Ni3Ag5 in Cmmm, no. 65, spins ferromagnetic by DFT-r2SCAN -> electronic density of states near the Fermi level (within about 0.4 eV) 0.941 states/eV per atom, largest local magnetic moment (spin contribution) 0.469 Bohr magnetons
La6HfSc2 in C2/m, no. 12, C2/m order with 33% unlike pairs by DFT-PBEsol -> electronic density of states near the Fermi level (within about 0.4 eV) 1.487 states/eV per atom, energy relative to the Immm ordering -1.659 meV per atom
Mg8Pt4Pd2LiZn in P2/m, no. 10 by DFT (LDA) -> electronic density of states near the Fermi level (within about 0.4 eV) 0.323 states/eV per atom
Cs2CoF5 in P4/mmm by DFT (LDA) -> electronic density of states near the Fermi level (within about 0.4 eV) 0.708 states/eV per atom, largest local magnetic moment (spin contribution) 2.219 Bohr magnetons
Ta16AlGa in C2/m, no. 12, at 2.5 GPa by DFT-r2SCAN -> electronic density of states near the Fermi level (within about 0.4 eV) 0.905 states/eV per atom
AlB2Sb3 in P63mc by r2SCAN+D4 -> electronic density of states near the Fermi level (within about 0.4 eV) 0.130 states/eV per atom
PdPtBi2O8 in P2/m, +1% biaxial strain in the (100) plane by DFT-HSE06 -> electronic density of states near the Fermi level (within about 0.4 eV) 0.230 states/eV per atom
Ti4Co2AgIn4 in P2/m by DFT-r2SCAN (remark: doubtful: the average over energy may be far from the value at the Fermi level itself, and can even change the other way) -> electronic density of states near the Fermi level (within about 0.4 eV) 0.656 states/eV per atom
Ba4ZnAg2Al in C2 by optPBE-vdW -> electronic density of states near the Fermi level (within about 0.4 eV) 0.885 states/eV per atom
WSn3S2Se6 in P3m1, no. 156 by MGGAC -> electronic density of states near the Fermi level (within about 0.4 eV) 0.092 states/eV per atom
CoNi5O8 in F-43m, +1% biaxial strain in the (111) plane by DFT-r2SCAN (remark: doubtful: the cells may be in different spin or electronic states, so their differences needn't come from the stated change) -> electronic density of states near the Fermi level (within about 0.4 eV) 0.753 states/eV per atom, spin polarization near the Fermi level 33.88 %, largest local magnetic moment (spin contribution) 2.355 Bohr magnetons
Ag2Sn3Pb in Pn-3m, no. 224 by DFT-r2SCAN (remark: doubtful) -> electronic density of states near the Fermi level (within about 0.4 eV) 0.566 states/eV per atom
LiZrPdIn in P-43m, no. 215 by DFT-PBEsol -> electronic density of states near the Fermi level (within about 0.4 eV) 0.310 states/eV per atom
Fe6PtNi in P4/mmm, P4/mmm order with 33% unlike pairs by AM05 -> electronic density of states near the Fermi level (within about 0.4 eV) 1.029 states/eV per atom, spin polarization near the Fermi level -48.51 %, largest local magnetic moment (spin contribution) 2.668 Bohr magnetons
Y2Zn17 in R-3m, no. 166 by DFT (LDA) -> electronic density of states near the Fermi level (within about 0.4 eV) 0.241 states/eV per atom
InMn4NiSe8 in F-43m by vdW-DF2 (remark: doubtful) -> electronic density of states near the Fermi level (within about 0.4 eV) 0.579 states/eV per atom, spin polarization near the Fermi level 51.70 %, largest local magnetic moment (spin contribution) 3.777 Bohr magnetons